Computed values

According to PBEsol+DMFT, tetragonal TiAu2Cu [P4mm] has a maximum PM-phase persistent d-shell moment of 0.567 μB, an instantaneous d-shell moment (maximum over sites) of 1.714 μB and a quasiparticle mass enhancement of 1.446.

According to MACE-MPA-0 (machine-learned potential), Ba4Zn2Sb3P [Cm] has a VRH shear modulus G of 16.32 GPa, a Young's modulus E in the Hill approximation of 42.34 GPa, a Voigt-Reuss-Hill Poisson ratio ν_VRH of 0.298, a polycrystalline longitudinal elastic wave velocity vl of 3.306 km/s, a speed of sound (shear waves, polycrystal) of 1.775 km/s and a Debye temperature from elastic wave velocities of 181.2 K.

According to PBEsol, orthorhombic ordered Zn0.25Hg0.75Te [Amm2] has a volume per atom of 34.6 Å³/atom.

According to r2SCAN+SOC, In2GaAl2Sb5 [Imm2] has a volume per atom of 31.5 Å³/atom.

At the AM05 level, cubic MgZnGe [F-43m] (remark: without LO-TO splitting) shows a highest Γ-point phonon frequency of 234 cm-1.

At the r²SCAN level, tetragonal RuPdNi2 [P4/mmm] (remark: doubtful: a missing or small moment may come from starting with too little spin, or none) shows a lowest optical phonon frequency at Γ (imaginary shown as negative) of 149.4 cm-1.

At the PBEsol level, orthorhombic Pt3Au6ZnHg2 [Cmm2] ((100)-plane biaxial strain: -1%) (remark: without LO-TO splitting) shows a highest Γ-point phonon frequency of 166 cm-1.

At the r2SCAN+D3(BJ)-ATM level, monoclinic Rb2TeBrCl5 [Cm] shows a harmonic average of the effective mass of holes over crystal directions of 1.803 mₑ.

At the PET-OMat-S (machine-learned potential) level, trigonal CoPdNi2In [P3m1] shows a VRH shear modulus G of 33.25 GPa, a Young's modulus E in the Hill approximation of 91.84 GPa, a second-order elastic constant C11 of 181.8 GPa, a second-order elastic constant C12 of 131.9 GPa, a second-order elastic constant C13 of 84.31 GPa and a second-order elastic constant C33 of 198.6 GPa.

According to PET-OMat-S (machine-learned potential), orthorhombic In2Ga2AsBi3 [Pmm2] (remark: metallic, and in good metals electrons carry most of the heat; the lattice part leaves out scattering by electrons, so may be too high) has a lowest optical phonon frequency at Γ (imaginary shown as negative) of 20.95 cm-1, a directionally averaged lattice thermal conductivity κL at 300 K of 2.866 W m⁻¹ K⁻¹ and a κl,avg (300 K, no isotope scattering) of 2.870 W m⁻¹ K⁻¹.

At the PET-OMat-S (machine-learned potential) level, tetragonal V2Mn3Al [P4/mmm] shows a lowest optical phonon frequency at Γ (imaginary shown as negative) of 137.2 cm-1.

At the PBEsol+DMFT level, fluorite-type CoSi2 [Fm-3m] shows a maximum PM-phase persistent d-shell moment of 0.036 μB, an instantaneous d-shell moment (maximum over sites) of 1.273 μB and a quasiparticle mass enhancement of 1.106.